Formula, Space group, Method, Result
PdAl, P213, DFT-PBEsol, resistivity at 300 K 14.2 μΩ cm
InAuPdCu, P3m1, DFT-PBE, energy of formation -0.08 eV per atom